First-principles data

Within PET-OMat-S (machine-learned potential), Si substituting for Ge in ZrGe [Pnma] (1 in 16) is found to have a substitution energy E_sub of -0.2 eV.
An indium-on-zinc substitution in ZnFrAs [P-6m2] (1/12 substitution) was studied in HSE06 hybrid DFT, where its substitution energy E_sub equals 0.9 eV.
Within vdW-DF2, a boron-on-carbon substitution in Sc4GeC2Bi [P-6m2] (1/8 substitution) (remark: doubtful: it includes the strain energy of another functional's geometry) is found to have a substitution energy E_sub of 1.5 eV.
A lithium-on-palladium substitution in Al3Pd3PtGe [R3] (1/12 substitution) was studied in SevenNet-l3i5 (machine-learned potential), where its substitution energy E_sub equals 0.8 eV.
Within PET-MAD-S 1.6 (machine-learned potential), In substituting for Au (site 1 of 2) in Au3Ag [I4/mmm] (1 in 24) is found to have a substitution energy E_sub of -0.5 eV.
Within HSE06 hybrid DFT, a silver-on-palladium substitution (site 4 of 4) in AuPd8Y3 [Cm] (1/24 substitution) is found to have a substitution energy E_sub of 0.8 eV.
Within HSE06 hybrid DFT, a phosphorus-on-silicon substitution (site 3 of 5) in ordered Si0.5Ge0.5 [Pmm2] (1/16 substitution) (remark: doubtful: it includes the strain energy of another functional's geometry) is found to have a substitution energy E_sub of 0.7 eV.
Within SG4, a selenium-on-molybdenum substitution in molybdenum diphosphide (MoP2) [Cmc2_1] (1/12 substitution) (remark: doubtful: it includes the strain energy of another functional's geometry) is found to have a substitution energy E_sub of 4.5 eV.